Computed values

* SiO₂ (amorphous, OH coverage 4.1 nm⁻²), reaction O-H* + O-Al(OMe)2* → (O)2Al(OMe)* + MeOH (later ligand exchange; following O-H* + Al(OMe)3 → O-Al(OMe)2* + MeOH; the grafted Al is bonded to one O and one OH of the surface), computational cell spanning 1.45 nm^2: r2SCAN+rVV10 (remark: one patch of a glass that a learned potential made) top of the slab's occupied states referenced to vacuum after the step once any gaseous product has left -7.43 eV, E_LUMO − E_vac of the slab after reaction, with any gaseous byproduct removed -1.99 eV, Δμ⊥ per cell after the step vs. the surface before it (positive outward, any gas product removed) 0.09 e Å
* HfZrO₄ (HZO) (Pc), Sc-Al pair (Sc_{Hf}–Al_{Zr}), polar orthorhombic phase, Hf and Zr in alternate (001) planes, charge -1, spin 1/2, about C1 symmetry, nucleus: Hf with 7 O at 2.02 to 2.28 Å, 3.22 Å from the atom with the most spin: HSE (remark: this charge is never the stable one; the isotropic part lacks core polarization) smallest-magnitude principal value of the ¹⁷⁷Hf hyperfine tensor -2.23 MHz, intermediate-magnitude principal value of the ¹⁷⁷Hf hyperfine tensor -2.35 MHz, largest-magnitude principal value of the ¹⁷⁷Hf hyperfine tensor -2.43 MHz
* elementary step SiH₂Cl₂* → SiHCl₂* + H* on the Si-terminated (101̄2) surface of NbSi₂ at a preadsorbed Si coverage of 13.7 nm⁻², periodic surface cell of 1.53 square nanometres: optB88-vdW//rev-vdW-DF2 (remark: not checked against measurements; the surface itself rearranges; the layer has a lower arrangement that the search missed) reaction energy relative to isolated adsorbed species, without coadsorbate interactions -1.01 eV
* Si–O bond cleavage in SiF₃-OSiH₃ (a cluster model of SiO₂) by HF in aqueous solution, plus 2 explicit H2O, etchant conc. 1 M, proceeding associatively: ωB97M-V/C-PCM//B3LYP-D4 (remark: this method missed its lab check) Gibbs energy of activation at 25 °C taken as the largest increase from the reactants or any preceding minimum 59.1 kJ/mol, common logarithm of the transition-state theory (TST) rate per bond per second in 1 molar etchant at 25 °C 2.4